r2SCAN ΔSCF on r2SCAN+rVV10 geometries gives a surface Mo atom (bonded to 2 O and 10 Mo, and to O of the adsorbate; 1.1 Å below the adsorbate-free surface's top heavy atom) beside the adsorbed product of the step MeOH → OMe* + H* (MeOH dissociates at a bond to H) on Mo(110)-(2×1) with 0.5 ML of O in threefold hollow sites (adsorbate coverage of 0.89 per nm²) (remark: the product may have lower forms) a binding energy of the Mo 3d5/2 photoemission line (zero at the Fermi level, calibrated using one measured line) of 228.41 eV, a Mo 3d5/2 chemical shift referenced to the substrate's own Mo 3d5/2 line of 0.51 eV, an initial-state part of BE(Mo 3d5/2) − BE(substrate Mo 3d5/2) of 0.64 eV and a core-hole screening contribution to the Mo 3d5/2 BE shift relative to the substrate signal of -0.13 eV.